Calculations on LiIrSe2 in R-3m (-1.5% (11-20) biaxial strain) with DFT-r2SCAN (remark: doubtful) yield a mean electronic relative permittivity of 11.46 and a long-wavelength refractive index (mean over directions) of 3.385. With DFT-r2SCAN, we obtain for RbKAu2C4 in I4/mmm a mean electronic relative permittivity of 3.831, a long-wavelength refractive index (mean over directions) of 1.957 and a birefringence (extraordinary less ordinary index) of 0.840.